Crystal	Case	Functional	Remark	Result
an isolated pair of neutral Ba and Ir atoms	lowest electronic state found, head-on collision, by centre-of-mass energy	scalar-relativistic LDA	not checked against measurements	minimum interatomic separation R_min in a collision at 300 eV 1.016 angstrom; minimum interatomic separation R_min in a collision at 1000 eV 0.768 angstrom; minimum interatomic separation R_min in a collision at 3000 eV 0.567 angstrom
surface reaction SiCl2N(CH3)2(ad) → N(CH3)2(ad) + SiCl2(ad) on Si-terminated MoSi2(10-11) (hexagonal phase)	-	optB88-vdW//rev-vdW-DF2	the same calculation in rev-vdW-DF2 missed its lab check; no saddle was found on the path	ΔE_max of the proposed path vs. adsorbed reactant 0.43 eV
dissociative ionization of gaseous SbHBr2 into SbBr2 + H⁺ + 2 e⁻ by electron impact	-	B2GP-PLYP-D3(BJ)//ωB97X-D3(BJ)	not checked against measurements	0 K thermochemical limit for the reaction 16.05 eV
a-InGaZnO4	O atom (bonded to 2 In and 2 Zn; 3.59 Å from the defect) at an O vacancy holding two H (charge +2; as one H on metal and a hydroxyl; the missing O was bonded to 3 In; nearest metals In at 2.0 Å, In at 2.1 Å, In at 2.3 Å, Zn at 3.1 Å and In at 3.2 Å)	r²SCAN	such values missed their lab check; a learned potential made the glass	¹⁷O quadrupolar coupling constant C_Q 2.14 MHz; asymmetry parameter η of the electric field gradient tensor 0.46